Calculated properties

| Compound | Symmetry | Functional | E_inv (r2SCAN, negative for inverted bands) [eV] |
|---|---|---|---|
| Nb3Sb2Te5 | I-43m | r²SCAN with spin-orbit coupling | 1.27 |
| In2BiP | I-42d | r²SCAN with spin-orbit coupling | -0.68 |